DFT results

Compound; Symmetry; Functional; net spin moment [μ_B/atom]
Ni3O8SbZn2; No. 212; r²SCAN; 0.00
La3Co4Si4; I-43m; r²SCAN; 0.00